With PET-OMat-S (machine-learned potential), we obtain for Y2AuGe (yttrium gold germanide) (Amm2) a K_0 of 79 GPa.

With PET-OMAD-S (machine-learned potential), we obtain for TiW3CN3 (P-6m2) a K_0 of 347 GPa.